Simulation summary

PtSeTe (C2/m), Sb(Se) (site 2 of 2), 1 in 12 / r2SCAN+D3(BJ) / electronic density of states near the Fermi level (within about 0.4 eV): 0.289 states/eV per atom
GaBN2(11-20) slab (P3m1), 5.7 Å film / HSE06 / electron affinity: 2.69 eV